Relaxed structures from a DFT study of these cases:
- C on O's site with added H near the interface of amorphous Al2O3 on amorphous InGa3Zn2O8
- C on O's site near the interface of amorphous Al2O3 on amorphous InGa3Zn2O8

They can include metastable forms and reference structures, such as a clean host or a free molecule. Learned potentials proposed many of the starting structures, and made any amorphous part.

A periodic cell (Al52CGa30In10O157Zn20), relaxed in r2SCAN:
270
Lattice="11 0 0 0 11 0 0 0 25.3497" pbc="T T T"
Ga 8.353 3.906 0.231
O 7.852 9.363 0.228
O 0.275 9.896 0.285
In 2.508 3.895 0.426
Zn 7.535 0.313 0.712
Zn 3.593 0.675 0.684
O 5.61 7.189 0.754
Ga 9.573 9.083 0.924
Ga 5.534 5.23 0.961
Ga 3.427 7.335 1.005
O 5.781 3.185 1.212
O 3.675 5.463 1.158
O 8.928 5.466 1.163
In 10.963 6.184 1.234
O 1.502 7.716 1.192
O 8.96 2.825 1.622
O 2.976 2.289 1.682
Zn 10.909 2.87 1.687
O 3.278 10.107 1.742
O 0.34 0.988 1.757
Zn 1.431 9.69 1.901
O 8.968 10.544 2.14
O 6.26 0.35 2.192
O 0.761 4.469 2.328
O 9.855 7.79 2.325
Ga 6.025 2.094 2.63
O 5.991 5.502 2.809
Zn 8.289 6.398 2.778
O 3.911 7.817 2.788
O 7.247 7.988 3.142
Ga 10.274 0.376 3.153
Zn 8.674 3.668 3.29
Ga 5.603 7.282 3.333
Ga 2.806 2.014 3.465
Ga 3.834 9.867 3.465
In 7.272 10.009 3.477
O 0.366 9.831 3.603
O 4.634 2.542 3.877
Zn 4.759 4.576 3.918
O 0.949 6.728 3.886
O 7.256 2.446 3.97
Ga 10.698 8.07 3.957
O 2.843 0.348 4.145
Ga 1.251 4.822 4.077
O 9.993 1.85 4.284
O 8.71 5.233 4.32
Zn 2.793 7.142 4.349
O 5.403 9.78 4.41
O 1.733 2.955 4.581
O 3.095 5.21 4.691
O 8.639 10.677 4.94
O 2.942 8.922 5.062
Zn 1.58 10.342 5.139
Ga 8.305 1.519 5.234
O 5.129 7.231 5.174
Ga 5.494 2.457 5.572
O 5.899 4.274 5.639
O 10.018 7.997 5.633
Zn 10.716 2.907 5.844
O 0.512 4.713 5.829
Ga 4.617 8.87 5.994
O 6.653 1.159 6.159
In 7.812 4.987 6.232
Zn 4.807 5.867 6.431
O 8.767 2.871 6.512
In 2.442 3.888 6.533
Zn 10.738 6.339 6.594
O 4.045 2.458 6.741
In 9.102 9.559 6.694
O 0.539 10.296 6.71
O 4.542 10.452 7.024
O 7.072 9.162 7.229
O 0.963 2.473 7.431
Ga 6.317 10.822 7.443
O 9.182 5.761 7.509
O 1.321 7.063 7.489
O 6.306 6.033 7.679
Zn 1.499 0.597 7.762
O 3.633 5.119 7.771
O 4.207 8.06 7.835
Ga 0.837 8.754 7.797
O 8.83 0.251 8.067
Ga 4.436 1.939 8.453
In 8.037 2.225 8.496
O 10.082 8.825 8.477
O 6.116 1.196 8.737
Zn 2.864 6.726 8.711
Ga 3.857 9.805 8.712
In 6.175 7.846 8.802
O 3.138 0.751 8.887
O 2.016 9.533 8.928
Ga 5.457 4.851 8.97
O 7.134 4.011 9.082
Ga 0.372 2.757 9.194
Zn 8.801 5.113 9.265
O 9.659 3.234 9.547
O 0.253 0.888 9.672
O 4.493 3.319 9.667
O 5.504 9.752 9.656
O 1.597 3.985 9.821
Ga 9.596 10.944 9.762
O 4.919 6.31 10.04
Ga 9.473 7.918 9.955
O 7.739 7.348 10.065
Zn 1.904 0.062 10.369
O 10.042 6.24 10.418
O 8.23 1.015 10.549
Zn 6.297 0.313 10.632
O 2.166 6.92 10.669
Ga 3.06 3.351 10.809
O 9.85 9.503 10.966
In 0.745 5.415 11.226
O 3.031 9.849 11.316
O 2.455 1.748 11.483
In 9.193 2.564 11.691
Ga 4.337 6.33 11.783
Zn 7.872 6.257 11.754
Ga 2.212 8.348 11.906
O 5.363 1.156 12.127
O 0.011 3.566 12.092
O 8.128 4.381 12.14
O 3.475 4.64 12.076
Zn 3.734 0.222 12.526
O 6.036 6.574 12.686
O 10.35 1.022 12.783
Ga 1.104 1.545 12.782
O 8.506 7.905 12.824
Ga 9.893 9.179 12.82
O 3.527 7.548 12.966
O 0.641 8.368 13.002
O 0.655 5.7 13.33
O 2.02 0.071 13.495
Ga 6.194 1.991 13.548
Ga 6.865 8.32 13.548
O 8.091 2.041 13.591
O 6.628 10.082 13.712
Zn 4.065 4.003 13.784
Al 0.24 4.084 13.874
Al 8.012 4.1 13.882
O 1.457 2.796 14.025
C 6.029 3.845 14.311
Al 0.689 7.12 14.324
Al 5.946 5.86 14.436
O 9.706 10.044 14.422
Ga 9.47 0.958 14.568
O 9.63 3.922 14.587
O 7.766 5.785 14.631
Al 3.731 7.548 14.832
O 4.165 5.769 14.9
O 5.802 7.635 14.97
O 5.456 1.201 15.124
O 3.399 9.337 15.104
Al 2.053 10.518 15.141
O 2.087 6.887 15.316
Al 6.537 10.787 15.305
O 10.334 7.367 15.392
O 3.282 3.454 15.591
Al 1.552 2.538 15.824
O 0.871 4.321 15.835
Al 2.593 5.187 15.84
O 8.102 0.384 15.914
O 10.629 1.887 15.888
O 5.983 3.83 15.945
Al 8.762 6.599 15.853
O 2.419 0.99 16.045
Al 9.946 9.073 15.97
O 0.704 9.738 16.032
Al 4.728 2.539 16.102
O 8.232 8.319 16.075
Al 9.899 3.556 16.381
O 5.791 9.756 16.488
Al 6.517 8.084 16.704
Al 4.12 9.401 16.737
O 8.178 2.902 16.93
O 9.111 5.173 16.878
O 4.167 7.679 16.997
O 6.873 6.314 17.11
Al 7.354 4.508 17.164
Al 8.042 1.244 17.467
O 2.673 5.331 17.593
O 4.409 1.994 17.7
O 2.97 10.221 17.666
O 1.649 2.585 17.773
Al 1.213 9.645 17.758
Al 2.776 1.049 17.945
Al 2.975 7.001 18.125
O 10.272 9.141 18.084
O 10.43 3.475 18.184
O 1.498 7.974 18.206
O 6.618 0.61 18.313
Al 1.311 4.354 18.343
O 6.868 8.478 18.434
O 9.444 0.838 18.482
Al 0.018 1.813 18.527
O 0.993 0.231 18.579
O 0.225 5.731 18.591
Al 9.541 5.042 18.899
Al 7.336 6.789 18.876
Al 10.845 7.439 18.922
O 7.564 4.746 18.977
O 9.088 6.858 19.02
Al 5.245 1.554 19.228
Al 6.464 10.029 19.323
Al 9.54 10.261 19.333
O 3.496 0.949 19.685
O 4.811 9.352 19.655
O 3.56 6.802 19.761
O 6.065 2.899 20.149
O 1.989 4.242 20.065
O 6.062 6.422 20.072
O 0.566 1.907 20.245
O 8.038 10.033 20.19
Al 1.075 0.161 20.478
Al 6.258 4.686 20.492
O 5.813 0.45 20.625
O 9.843 4.715 20.643
O 0.261 7.527 20.649
Al 5.008 7.819 20.625
O 2.195 9.753 20.593
Al 3.881 10.477 20.682
Al 3.035 5.501 20.812
O 10.518 10.344 20.767
Al 1.391 3.041 21.246
O 4.457 4.604 21.39
Al 6.661 1.803 21.498
Al 0.102 5.851 21.491
Al 1.811 8.155 21.521
O 6.331 8.552 21.636
O 1.864 6.249 21.896
O 3.675 8.179 21.878
Al 7.684 9.558 21.87
O 8.344 2.336 21.984
O 7.275 4.871 22.02
Al 8.967 4.209 22.137
O 1.092 0.406 22.277
O 2.763 2.456 22.264
O 0.456 3.97 22.381
O 4 10.93 22.493
Al 10.707 10.178 22.587
Al 4.215 3.397 22.664
O 9.859 6.047 22.744
O 9.176 9.059 22.709
O 7.188 0.093 22.845
O 5.703 2.452 22.854
Al 2.564 0.826 23.049
O 0.898 8.828 23.032
Al 6.65 5.757 23.435
Al 8.523 1.345 23.469
O 5.075 6.381 23.464
Al 9.315 7.475 23.541
Al 4.286 7.905 23.481
Al 5.459 10.799 23.536
O 10.027 0.47 23.883
O 9.312 3.791 23.952
O 7.651 7.101 24.048
Al 0.08 3.972 24.067
O 5.449 9.139 24.157
O 4.098 3.485 24.43
O 2.955 8.016 24.64
O 2.15 0.557 24.706
Al 5.757 2.598 24.773
O 6.684 4.572 24.828
Al 1.125 8.389 24.778
O 5.174 0.861 24.915
O 7.583 1.909 24.873
O 0.966 5.169 24.994
O 10.332 7.703 24.985
O 0.549 2.601 25.085
Al 6.643 8.183 25.07
Al 0.438 0.753 25.235

A periodic cell (Al52CGa30In10O157Zn20, charge +1, net moment 1 μB), relaxed in r2SCAN:
270
Lattice="11 0 0 0 11 0 0 0 25.3497" pbc="T T T"
Ga 8.363 3.915 0.23
O 7.869 9.381 0.22
O 0.287 9.906 0.285
In 2.514 3.901 0.433
Zn 7.561 0.335 0.719
Zn 3.611 0.677 0.689
O 5.605 7.188 0.717
Ga 9.584 9.094 0.925
Ga 5.54 5.231 0.963
Ga 3.441 7.338 1
O 5.796 3.195 1.212
O 3.682 5.466 1.159
O 8.94 5.474 1.153
In 10.975 6.194 1.237
O 1.515 7.724 1.189
O 8.963 2.831 1.621
O 2.989 2.291 1.678
Zn 10.909 2.879 1.687
O 3.283 10.11 1.741
O 0.352 1 1.762
Zn 1.438 9.687 1.908
O 8.975 10.556 2.14
O 6.261 0.355 2.178
O 0.774 4.472 2.314
O 9.856 7.798 2.321
Ga 6.016 2.094 2.627
O 5.995 5.507 2.805
Zn 8.291 6.402 2.766
O 3.923 7.819 2.78
O 7.245 7.996 3.108
Ga 10.283 0.384 3.151
Zn 8.658 3.667 3.289
Ga 5.609 7.284 3.337
Ga 2.797 2.011 3.458
Ga 3.836 9.874 3.464
In 7.27 10.013 3.463
O 0.36 9.831 3.603
O 4.624 2.543 3.87
Zn 4.75 4.578 3.901
O 0.937 6.731 3.869
O 7.245 2.442 3.97
Ga 10.686 8.073 3.96
O 2.833 0.348 4.145
Ga 1.244 4.829 4.066
O 9.978 1.846 4.285
O 8.7 5.237 4.312
Zn 2.783 7.146 4.319
O 5.405 9.79 4.408
O 1.723 2.959 4.567
O 3.088 5.218 4.678
O 8.611 10.674 4.95
O 2.944 8.917 5.045
Zn 1.577 10.328 5.137
Ga 8.288 1.516 5.235
O 5.152 7.234 5.17
Ga 5.473 2.457 5.566
O 5.878 4.273 5.633
O 9.999 7.989 5.634
Zn 10.688 2.919 5.824
O 0.494 4.713 5.813
Ga 4.618 8.867 5.981
O 6.64 1.178 6.18
In 7.788 4.996 6.215
Zn 4.784 5.872 6.411
O 8.745 2.876 6.51
In 2.421 3.876 6.507
Zn 10.705 6.321 6.598
O 4.016 2.441 6.726
In 9.056 9.54 6.687
O 0.522 10.284 6.704
O 4.517 10.456 7.01
O 7.027 9.148 7.222
O 0.923 2.47 7.412
Ga 6.293 10.819 7.433
O 9.146 5.752 7.519
O 1.284 7.048 7.488
Zn 1.476 0.607 7.71
O 3.614 5.096 7.743
O 6.282 6.022 7.677
O 4.179 8.05 7.796
Ga 0.796 8.739 7.789
O 8.755 0.24 8.07
Ga 4.388 1.91 8.438
In 7.976 2.227 8.47
O 10.038 8.828 8.477
O 6.069 1.179 8.744
Zn 2.837 6.707 8.691
Ga 3.815 9.787 8.675
In 6.128 7.834 8.795
O 3.077 0.731 8.867
Ga 5.388 4.828 8.93
O 1.988 9.481 8.931
O 7.067 3.995 9.107
Ga 0.306 2.741 9.161
Zn 8.722 5.11 9.271
O 9.598 3.222 9.55
O 0.183 0.885 9.668
O 4.423 3.292 9.653
O 5.436 9.728 9.652
O 1.522 3.965 9.812
Ga 9.538 10.936 9.752
O 4.795 6.294 9.968
Ga 9.43 7.915 9.953
O 7.68 7.399 10.105
Zn 1.815 0.015 10.322
O 9.965 6.23 10.42
Zn 6.249 0.272 10.605
O 8.177 0.991 10.579
O 2.06 6.871 10.642
Ga 2.98 3.306 10.778
O 9.869 9.504 10.962
In 0.656 5.384 11.213
O 2.931 9.836 11.319
O 2.372 1.71 11.465
In 9.127 2.577 11.668
Ga 4.303 6.203 11.727
Zn 7.758 6.331 11.797
Ga 2.174 8.292 11.846
O 5.287 1.093 12.124
O 10.996 3.511 12.111
O 3.402 4.548 12.09
O 8.174 4.415 12.158
Zn 3.613 0.226 12.474
O 5.938 6.114 12.586
O 10.248 1.047 12.85
Ga 1.02 1.583 12.769
Ga 9.96 9.216 12.806
O 3.536 7.504 12.854
O 8.534 7.968 12.885
O 0.656 8.368 13.036
O 0.567 5.704 13.337
O 1.935 0.101 13.506
Ga 6.133 1.837 13.55
O 7.975 2.135 13.646
Zn 4.091 3.951 13.757
Al 0.222 4.078 13.88
Al 8.036 4.126 13.881
O 6.787 10.311 13.896
O 1.435 2.793 14.045
Ga 7.346 8.628 14.097
Al 6 5.953 14.337
Al 0.664 7.113 14.346
C 6.065 3.811 14.536
O 9.694 10.032 14.458
Ga 9.453 0.968 14.623
O 9.627 3.898 14.619
O 7.794 5.826 14.6
Al 3.755 7.55 14.645
O 4.242 5.754 14.845
O 5.817 7.693 14.856
O 3.386 9.307 15.077
Al 2.069 10.546 15.132
O 5.402 1.211 15.192
O 2.141 6.875 15.244
O 10.336 7.386 15.48
Al 6.551 10.904 15.508
O 3.279 3.484 15.573
Al 1.538 2.541 15.835
Al 2.612 5.201 15.824
O 10.644 1.889 15.933
O 0.879 4.336 15.862
Al 8.741 6.598 15.887
O 8.123 8.341 15.929
O 8.163 0.43 16.019
O 2.488 1.022 16.044
O 5.96 3.746 15.953
Al 10.008 9.108 16.014
O 0.738 9.772 16.04
Al 4.614 2.485 16.144
Al 9.922 3.567 16.406
O 5.767 9.752 16.52
Al 4.097 9.393 16.703
Al 6.326 8.015 16.762
O 9.122 5.175 16.883
O 8.168 2.925 16.969
O 6.901 6.3 17.091
O 4.315 7.69 17.071
Al 7.394 4.518 17.231
Al 8.072 1.29 17.566
O 2.725 5.355 17.575
O 2.984 10.226 17.653
O 4.391 2.02 17.765
O 1.664 2.596 17.78
Al 1.245 9.658 17.765
Al 2.779 1.048 17.989
O 10.277 9.158 18.041
Al 3.04 7.012 18.143
O 10.434 3.48 18.202
O 1.542 7.977 18.171
O 6.612 0.611 18.298
Al 1.361 4.369 18.339
O 6.896 8.466 18.418
O 9.47 0.864 18.548
O 1.015 0.244 18.579
Al 0.039 1.833 18.555
O 0.261 5.731 18.563
Al 9.587 5.049 18.918
Al 7.376 6.798 18.905
Al 10.895 7.429 18.91
O 7.603 4.777 19.008
O 9.131 6.873 18.984
Al 5.248 1.55 19.27
Al 6.475 10.02 19.333
Al 9.564 10.263 19.344
O 3.501 0.921 19.717
O 4.827 9.344 19.654
O 3.582 6.806 19.782
O 2.014 4.257 20.064
O 6.078 6.424 20.069
O 6.096 2.901 20.151
O 8.059 10.027 20.177
O 0.6 1.916 20.258
Al 1.101 0.166 20.491
Al 6.258 4.69 20.524
O 5.851 0.448 20.624
O 0.296 7.515 20.634
Al 5.035 7.821 20.645
O 2.193 9.736 20.571
O 9.874 4.734 20.653
Al 3.881 10.434 20.707
Al 3.057 5.508 20.833
O 10.547 10.341 20.767
Al 1.418 3.057 21.256
O 4.478 4.597 21.385
Al 6.693 1.799 21.513
Al 0.133 5.854 21.522
Al 1.827 8.161 21.532
O 6.367 8.564 21.616
O 1.895 6.267 21.915
O 3.697 8.229 21.877
Al 7.708 9.577 21.873
O 8.371 2.353 21.979
O 7.292 4.886 22.026
Al 8.981 4.228 22.144
O 1.123 0.401 22.279
O 2.782 2.466 22.268
O 0.489 3.999 22.385
O 4.02 10.939 22.492
Al 10.727 10.187 22.598
Al 4.235 3.402 22.675
O 9.87 6.06 22.749
O 9.195 9.071 22.708
O 7.21 0.118 22.834
O 5.722 2.46 22.853
O 0.911 8.83 23.031
Al 2.588 0.837 23.058
Al 6.66 5.774 23.441
O 5.084 6.396 23.399
Al 8.556 1.375 23.475
Al 9.325 7.488 23.549
Al 4.3 7.921 23.485
Al 5.48 10.815 23.538
O 10.051 0.484 23.878
O 9.331 3.79 23.947
O 7.66 7.116 24.048
Al 0.097 3.982 24.073
O 5.472 9.151 24.144
O 4.114 3.497 24.433
O 2.968 8.024 24.636
O 2.168 0.565 24.71
Al 5.771 2.609 24.778
O 6.692 4.583 24.824
Al 1.138 8.395 24.783
O 5.186 0.875 24.912
O 7.598 1.923 24.87
O 0.979 5.183 24.992
O 10.345 7.715 24.986
O 0.565 2.609 25.085
Al 6.659 8.201 25.074
Al 0.459 0.761 25.244

A periodic cell (Al52CGa30In10O157Zn20, charge +1, net moment 1 μB), relaxed in r2SCAN:
270
Lattice="11 0 0 0 11 0 0 0 25.3497" pbc="T T T"
Ga 8.365 3.91 0.229
O 7.865 9.376 0.225
O 0.287 9.905 0.288
In 2.521 3.901 0.429
Zn 7.547 0.324 0.715
Zn 3.607 0.68 0.686
O 5.611 7.193 0.729
Ga 9.586 9.094 0.924
Ga 5.546 5.234 0.962
Ga 3.447 7.341 0.998
O 5.796 3.194 1.211
O 3.688 5.467 1.161
O 8.944 5.471 1.155
In 10.979 6.194 1.237
O 1.521 7.724 1.192
O 8.973 2.83 1.619
O 2.989 2.293 1.682
Zn 10.921 2.879 1.686
O 3.291 10.112 1.743
O 0.358 0.998 1.761
Zn 1.445 9.691 1.903
O 8.979 10.554 2.142
O 6.267 0.357 2.193
O 0.773 4.475 2.327
O 9.864 7.799 2.324
Ga 6.031 2.102 2.628
O 6.004 5.509 2.806
Zn 8.299 6.412 2.76
O 3.93 7.822 2.784
Ga 10.288 0.386 3.148
O 7.254 7.998 3.125
Zn 8.674 3.688 3.275
Ga 5.616 7.286 3.34
Ga 2.809 2.016 3.462
Ga 3.849 9.876 3.463
In 7.281 10.015 3.473
O 0.373 9.837 3.602
O 4.637 2.553 3.87
Zn 4.758 4.586 3.903
O 0.945 6.731 3.887
O 7.263 2.464 3.965
Ga 10.7 8.08 3.958
Ga 1.254 4.826 4.076
O 2.857 0.353 4.151
O 10.001 1.851 4.286
O 8.723 5.25 4.308
Zn 2.793 7.146 4.318
O 5.414 9.784 4.416
O 1.738 2.959 4.582
O 3.098 5.219 4.69
O 8.631 10.685 4.948
O 2.947 8.917 5.053
Zn 1.589 10.338 5.13
Ga 8.31 1.532 5.222
O 5.154 7.23 5.177
Ga 5.49 2.47 5.561
O 5.896 4.283 5.634
O 10.038 8.016 5.644
Zn 10.72 2.912 5.833
O 0.516 4.716 5.83
Ga 4.616 8.862 5.984
O 6.654 1.179 6.152
In 7.813 4.999 6.205
Zn 4.809 5.869 6.429
O 8.765 2.887 6.506
In 2.446 3.892 6.524
Zn 10.737 6.341 6.582
O 4.04 2.451 6.732
In 9.102 9.571 6.694
O 0.565 10.305 6.716
O 4.534 10.445 7.02
O 7.075 9.168 7.235
O 0.959 2.476 7.431
Ga 6.312 10.826 7.4
O 9.169 5.786 7.496
O 1.297 7.059 7.52
Zn 1.536 0.62 7.715
O 6.312 6.02 7.684
O 3.637 5.114 7.772
O 4.208 8.046 7.819
Ga 0.837 8.761 7.798
O 8.832 0.266 8.065
Ga 4.433 1.919 8.438
In 8.022 2.225 8.472
O 10.085 8.871 8.5
O 6.11 1.173 8.724
Zn 2.861 6.723 8.697
Ga 3.856 9.785 8.702
In 6.174 7.842 8.789
O 3.125 0.742 8.883
O 2.027 9.492 8.949
Ga 5.452 4.839 8.963
O 7.128 3.999 9.114
Ga 0.359 2.739 9.189
Zn 8.795 5.105 9.229
O 9.648 3.234 9.543
O 0.23 0.89 9.708
O 4.486 3.299 9.652
O 5.473 9.717 9.678
O 1.583 3.972 9.824
Ga 9.584 10.934 9.759
O 4.932 6.3 10.039
Ga 9.474 7.935 9.956
O 7.731 7.405 10.083
Zn 1.874 0.03 10.342
O 10.012 6.241 10.421
Zn 6.286 0.278 10.599
O 8.211 1.003 10.559
O 2.183 6.88 10.683
Ga 3.053 3.324 10.786
O 9.848 9.509 10.995
In 0.721 5.402 11.198
O 2.992 9.844 11.332
O 2.416 1.74 11.485
In 9.143 2.583 11.661
Zn 7.889 6.266 11.709
Ga 4.338 6.316 11.768
Ga 2.216 8.322 11.897
O 5.299 1.131 12.067
O 10.989 3.547 12.09
O 8.116 4.406 12.149
O 3.532 4.596 12.061
Zn 3.662 0.228 12.507
O 6.052 6.55 12.681
Ga 1.049 1.562 12.772
Ga 9.899 9.164 12.843
O 10.265 1.083 12.851
O 8.527 7.873 12.858
O 3.545 7.533 12.962
O 0.652 8.357 12.999
O 0.672 5.685 13.311
O 1.959 0.09 13.511
Ga 6.082 1.959 13.483
Ga 6.872 8.325 13.512
O 7.955 2.158 13.602
O 6.667 10.086 13.678
Zn 3.94 3.952 13.782
Al 0.238 4.079 13.858
Al 8.035 4.096 13.877
O 1.467 2.803 14.021
Al 0.726 7.108 14.3
Al 5.984 5.895 14.416
C 5.986 3.805 14.451
O 9.716 10.033 14.454
Ga 9.472 0.951 14.607
O 9.64 3.914 14.593
O 7.773 5.747 14.659
Al 3.763 7.539 14.826
O 4.217 5.723 14.856
O 5.83 7.639 14.96
O 5.378 1.123 15.053
O 3.422 9.337 15.091
Al 2.087 10.532 15.149
O 2.127 6.857 15.29
Al 6.534 10.772 15.274
O 10.388 7.364 15.383
O 3.265 3.461 15.589
Al 1.53 2.535 15.83
O 5.915 3.65 15.846
O 0.86 4.322 15.842
Al 8.83 6.589 15.816
O 8.074 0.44 15.883
O 10.642 1.89 15.905
Al 2.583 5.181 15.854
O 2.521 1.035 16.022
Al 9.991 9.059 15.996
O 0.738 9.76 16.042
Al 4.569 2.353 16.077
O 8.269 8.275 16.097
Al 9.924 3.581 16.392
O 5.819 9.736 16.472
Al 6.55 8.064 16.713
Al 4.143 9.392 16.734
O 8.152 2.934 16.922
O 9.133 5.196 16.884
O 4.164 7.663 16.966
O 6.818 6.272 17.144
Al 7.412 4.545 17.238
Al 8.025 1.264 17.469
O 2.686 5.325 17.597
O 2.983 10.228 17.643
O 4.4 1.971 17.73
O 1.649 2.583 17.77
Al 1.235 9.642 17.768
Al 2.773 1.04 17.994
Al 2.992 6.997 18.131
O 10.292 9.144 18.071
O 10.424 3.477 18.193
O 1.513 7.968 18.203
O 6.615 0.604 18.305
Al 1.331 4.352 18.368
O 6.88 8.466 18.439
O 9.447 0.841 18.455
Al 0.016 1.818 18.536
O 1.011 0.24 18.573
O 0.244 5.728 18.598
Al 9.571 5.048 18.946
Al 7.351 6.79 18.909
Al 10.865 7.434 18.94
O 7.616 4.749 19.021
O 9.107 6.862 19.037
Al 5.252 1.542 19.251
Al 6.47 10.021 19.343
Al 9.553 10.268 19.324
O 4.806 9.346 19.629
O 3.492 0.934 19.715
O 3.58 6.795 19.761
O 2.012 4.24 20.073
O 6.073 6.41 20.088
O 0.578 1.915 20.244
O 6.084 2.89 20.152
O 8.057 10.046 20.179
Al 1.091 0.166 20.483
Al 6.256 4.677 20.526
O 5.828 0.437 20.623
Al 5.021 7.818 20.62
O 2.19 9.742 20.577
O 9.878 4.711 20.672
O 0.28 7.516 20.662
Al 3.881 10.444 20.698
Al 3.057 5.501 20.824
O 10.532 10.354 20.757
Al 1.409 3.039 21.258
O 4.475 4.593 21.39
Al 6.683 1.786 21.509
Al 0.134 5.844 21.532
Al 1.821 8.159 21.53
O 6.353 8.58 21.588
O 1.898 6.261 21.909
O 3.694 8.214 21.867
Al 7.705 9.575 21.865
O 8.362 2.343 21.979
O 7.288 4.874 22.032
Al 8.972 4.209 22.148
O 1.11 0.409 22.273
O 2.781 2.452 22.267
O 0.504 3.992 22.395
O 4.013 10.929 22.494
Al 10.719 10.187 22.588
Al 4.23 3.391 22.671
O 9.192 9.067 22.705
O 7.204 0.113 22.832
O 9.876 6.047 22.766
O 5.717 2.447 22.854
O 0.911 8.837 23.033
Al 2.58 0.826 23.054
Al 6.66 5.77 23.44
O 5.085 6.395 23.42
Al 8.55 1.368 23.475
Al 9.328 7.485 23.547
Al 4.297 7.918 23.475
Al 5.475 10.811 23.535
O 10.046 0.479 23.88
O 9.332 3.774 23.948
O 7.66 7.116 24.042
Al 0.098 3.979 24.075
O 5.472 9.146 24.137
O 4.115 3.49 24.432
O 2.969 8.025 24.634
O 2.165 0.557 24.708
Al 5.77 2.602 24.776
O 6.697 4.584 24.827
Al 1.139 8.399 24.782
O 5.189 0.865 24.917
O 7.595 1.918 24.873
O 0.98 5.179 25
O 10.345 7.716 24.988
O 0.569 2.607 25.087
Al 6.657 8.197 25.068
Al 0.456 0.759 25.24
